First-principles data

CsAl3Sb2Te2 [I-4m2] by HSE06+D3 => net magnetic moment 0.00 μB/atom